DFT results

Calculations on Al3AsBP3 (Pmm2) with PET-OMat-S (machine-learned potential) yield an energy of formation of -0.34 eV/atom.
With DFT-HSE06, we obtain for AlFeGe (P4/nmm) a density of states within about 0.2 eV of the Fermi level of 0.309 states/eV per atom, a shear modulus (Hill average) of 89.54 GPa, a Young's modulus (Hill average) of 224.0 GPa, an elastic constant C11 of 288.8 GPa, an elastic constant C12 of 61.76 GPa and an elastic constant C13 of 84.04 GPa.
Calculations on AsBaO3 (Fm-3m) with DFT-HSE06 yield a volume of 12.9 Å³/atom.
With DFT-PBEsol, we obtain for Al4As5Ga (R3m) a mean electron mass of 0.09 m_e.
With LDA (VWN), we obtain for Al3As4In (P3m1) a theoretical smallest direct gap of 0.815 eV.
With WC, we obtain for Mo5Sc (C2/m) (under 12 GPa pressure) a density of states within about 0.2 eV of the Fermi level of 0.656 states/eV per atom.
Calculations on FeLa2MnO6 (R-3) with DFT-r2SCAN yield a density of 6.850 g/cm³, a mean distance to the nearest neighbour of 2.034 Å, a lattice constant a of 5.570 Å, a lattice constant c of 13.12 Å and a mean distance from the Mn site to its 6 nearest neighbours of 1.916 Å.
Calculations on CdF6Pb (R-3) with DFT-PBEsol yield a lowest optical phonon at the zone centre (negative if imaginary) of 92.40 cm⁻¹, a mean electronic relative permittivity of 2.713, a long-wavelength refractive index (mean over directions) of 1.647 and a birefringence (extraordinary less ordinary index) of 0.033.
Calculations on Ag2BaP2Sr (P-3m1) with N12 yield a bulk modulus of 60 GPa.
Calculations on AlNbNi6 (P-6m2) with DFT-r2SCAN (remark: doubtful) yield a phonon-limited resistivity at 300 K of 43.6 μΩ cm.
With DFT-r2SCAN, we obtain for Zr2RuIn (P4/mmm) an energy of formation of -0.49 eV/atom.
With HISS, we obtain for Ag2CdSSe3Sn (Pm) (remark: doubtful: this method may have relaxed the cell to another structure than the given one) a volume of 27.7 Å³/atom.